Computed values

Q: What does GW (G₀W₀@r2SCAN) give for BaPtO3 (space group Cmcm)?
A: The calculated Eg^dir is 2.148 eV.

Q: What does rVV10 give for LiC2N3 (space group Cmcm)?
A: The bulk modulus K is 35 GPa.

Task: estimate the MACE-MPA-0 (machine-learned potential) result for Bi2S3O10 (space group C2/c) (remark: without LO-TO splitting).
Answer: highest optical phonon frequency at Γ 1038 1/cm

Q: What does r2SCAN give for In4Ga3P5Bi2 (space group R3m)?
A: The mean atomic volume is 21.8 Å³/atom.